DFT results

[rev-vdW-DF2//r²SCAN+rVV10] amorphous form of ZrF4, ligand transfer F* + Hhfac → hfac* + HF, which hands hfac to a top Zr atom (originally bonded to 6 F), 1.39 nm² surface cell (remark: r2SCAN+rVV10 missed its lab check on barriers; one site of one small amorphous model; other bonds change too; the saddle may be that of another motion): effective barrier including desorption, defined as the largest rise from any state to a later state = 1.10 eV
[RPBE on rescaled rev-vdW-DF2 geometries] outward migration of H at the Si-terminated (011) surface of MnP-type RhSi, b<a<c axes, the most weakly bound of 8 adsorbed H atoms per cell (10.1 atoms/nm²), the others staying on the surface, from the minimum-energy site in the 2.15–4.3 Å depth range to the minimum-energy site in the 0–2.15 Å depth range (remark: not checked against measurements): E_a (overall, without ZPE) = 0.32 eV
[RPBE on rescaled rev-vdW-DF2 geometries] near-surface diffusion of atomic Si into the Nb(110) slab, 1.6 Si atoms/nm², from the most stable surface site to the most stable site 2.15–4.3 Å below the surface (remark: not checked against measurements; a lower route may have been missed; the saddle leads to a state with a displaced host atom): E_a (overall, without ZPE) = 3.35 eV
[BEEF-vdW on rescaled rev-vdW-DF2 geometries] inward diffusion of F at the Ir(111) surface, the most weakly bound atom of an adsorbed layer of 5.2 F atoms/nm² (3 per cell), with the others left on the surface, from its most stable site on the surface to that 2.15 to 4.3 Å deep (remark: not checked against measurements; metastable, as a structure with another adatom moved lies lower; the saddle leads to a state with a displaced host atom; the saddle leads to a state with another adatom moved): E_a (overall, without ZPE) = 6.40 eV
[HSE06-D3(BJ)//r²SCAN+rVV10] amorphous form of AlOF, ligand transfer F* + HCOOH → HCOO* + HF, which hands HCOO to a top Al atom (originally bonded to 4 F and 2 O), 1.39 nm² surface cell (remark: r2SCAN+rVV10 missed its lab check on barriers; a higher saddle may lie on the way; one site of one small amorphous model; other bonds change too; the barrier may be largely the molecule's release from another site; the product has a lower form; the starting site has a lower form): effective barrier including desorption, defined as the largest rise from any state to a later state = 3.27 eV
[rev-vdW-DF2//r²SCAN+rVV10] fluorinated (10-10) facet of wurtzite-phase ZnO carrying 11.9 F per square nanometre, ligand transfer F* + SiF3Cl → Cl* + SiF4, which hands Cl to a top Zn atom (originally bonded to 4 F and 1 O), 1.34 nm² surface cell (remark: r2SCAN+rVV10 missed its lab check on barriers; a higher saddle may lie on the way; other bonds change too; the product has a lower form; the saddle covers only a later part of the step; the saddle may be that of another motion; the surface is metastable, as it has a lower form): effective barrier including desorption, defined as the largest rise from any state to a later state = 0.51 eV
[ωB97M-V//r²SCAN+rVV10] five-coordinate site of α-AlF3(01-12), ligand transfer F* + AlCl(CH3)2 → Cl* + AlF(CH3)2, which hands Cl to a top Al atom (originally bonded to 5 F; already with 2 Cl in place of as many F), 1.92 nm² surface cell (remark: r2SCAN+rVV10 missed its lab check on barriers; a higher saddle may lie on the way; a lower path may exist; other bonds change too; the barrier may be largely the molecule's release from another site; the ligand ends on another atom): effective barrier including desorption, defined as the largest rise from any state to a later state = 2.73 eV
[RPBE on rescaled rev-vdW-DF2 geometries] outward diffusion of C at the W(100) surface, 1.2 C atoms/nm², from its most stable site up to 2.15 Å deep to that on the surface (remark: the same calculation in rev-vdW-DF2 missed its lab check): E_a (overall, without ZPE) = 0.63 eV